near-interface oxygen vacancy in a-HfO2/a-Al2O3, 5.5 Å into the amorphous HfO2 from interface 1, at a site bonded to 3 Hf / DFT-HSE06 (remark: one site in one model; a metastable level; not converged with the cell's size; this method missed its lab check) / Fermi level above the amorphous HfO2 VBM at which charge states +1 and 0 have equal formation energy: 4.15 eV / depth of the (+1/0) defect level below the conduction band edge of amorphous HfO2: 1.40 eV / Fermi level above the amorphous Al2O3 VBM at which charge states +1 and 0 have equal formation energy: 4.33 eV / depth of the (+1/0) defect level below the conduction band edge of amorphous Al2O3: 1.11 eV
interstitial O near the interface of amorphous HfO2 on amorphous SiO2, 3.4 Å into the amorphous HfO2 from interface 2, bonded to 2 O at charge +2, bonded to 4 Hf at charge -2 / DFT-HSE06 (remark: one site in one model; a metastable level; the glass itself may hold the carrier; its depth differs with its charge; this method missed its lab check) / Fermi level above the amorphous HfO2 VBM at which charge states +1 and 0 have equal formation energy: 0.10 eV / depth of the (+1/0) defect level below the conduction band edge of amorphous HfO2: 5.45 eV / Fermi level above the amorphous SiO2 VBM at which charge states +1 and 0 have equal formation energy: 0.62 eV / depth of the (+1/0) defect level below the conduction band edge of amorphous SiO2: 6.85 eV